Calculated properties

Sn5C4O in Immm, #71, (001)-plane biaxial strain: +3% by MACE-MPA-0 (machine-learned potential) → elastic strain energy 21.91 meV atom⁻¹, half-trace of the in-plane stress tensor (compression negative) 8.134 GPa
Cs2KGaF6 in Fm-3m, +3% uniaxial strain along [001] by PET-OMat-S+D3(BJ) (machine-learned potential) → elastic strain energy 2.728 meV atom⁻¹, axial stress under uniaxial loading (tensile positive) 1.479 GPa
Ba3ZrTi2O9 in Pmm2, +2% biaxial strain in the (010) plane by r2SCAN → elastic strain energy 7.743 meV atom⁻¹, half-trace of the in-plane stress tensor (compression negative) 4.644 GPa
Pb3Cd3LaCe in P-4m2, #115, (100)-plane biaxial strain: +1.2% by SevenNet-0 (machine-learned potential) → elastic strain energy 1.242 meV atom⁻¹, half-trace of the in-plane stress tensor (compression negative) 0.581 GPa
HfZrTi2Cu4Si8 in I4mm, +3% shear strain between [110] and [001] by CHGNet 0.3.0 (machine-learned potential) → elastic strain energy -0.820 meV atom⁻¹, tangential stress 0.296 GPa
CuSrTeO6 in P-31c, #163, (0001)-plane biaxial strain: +0.8% by PET-OMat-S (machine-learned potential) → elastic strain energy 1.237 meV atom⁻¹, half-trace of the in-plane stress tensor (compression negative) 1.720 GPa
L12 Fe3Ge, ε_biax = +3% in the (001) plane, all other strains zero by MACE-MPA-0 (machine-learned potential) → elastic strain energy 22.17 meV atom⁻¹, half-trace of the in-plane stress tensor (compression negative) 8.940 GPa
Mo4Al2Nb3 in P-3m1, #164, uniaxially strained by -1.5% along [1-100] by PET-MAD-S 1.6 (machine-learned potential) → elastic strain energy 2.390 meV atom⁻¹, axial stress under uniaxial loading (tensile positive) -3.199 GPa
t-HfO2, [110] axis strained by +1.6%, remaining dimensions unchanged by r2SCAN (remark: doubtful: two programs disagree under PBEsol) → elastic strain energy 4.185 meV atom⁻¹
orthorhombic SiS2 in Ibam, #72, (010)-plane biaxial strain: -3% by SevenNet-0+D3(BJ) (machine-learned potential) → elastic strain energy 6.546 meV atom⁻¹, half-trace of the in-plane stress tensor (compression negative) -1.513 GPa
Cu2Pd8Fe in C2/m, #12, (001)-plane biaxial strain: +1% by EAM (force field) → elastic strain energy 1.998 meV atom⁻¹, half-trace of the in-plane stress tensor (compression negative) 2.248 GPa
SnS in Imm2, +2% uniaxial strain along [001], other dimensions held by vdW-DF3-opt1 → elastic strain energy 2.779 meV atom⁻¹, axial stress under uniaxial loading (tensile positive) 1.909 GPa